Q: What does r²SCAN give for PdLa8Ge5 (I-4, #82)?
A: The ρ_calc is 6.40 g cm⁻³, the energy above the convex hull of competing phases is 31 meV/atom, the E_coh is 4.83 eV per atom and the DOS at EF is 0.34 per eV per atom.